Calculated properties

- Al1 Ge1 W6 in Pm$\bar{3}$, No. 200: r²SCAN field gradient Vzz (W) 9.14 ×10²¹ V/m², field gradient's asymmetry (W) 0.21, field gradient Vzz (Al) 0.00 ×10²¹ V/m², field gradient Vzz (Ge) 0.00 ×10²¹ V/m²
- Ca1 Mn1 O1 Se1 in Cmc2$_1$, No. 36: r²SCAN field gradient Vzz (Se) -4.36 ×10²¹ V/m², field gradient's asymmetry (Se) 0.63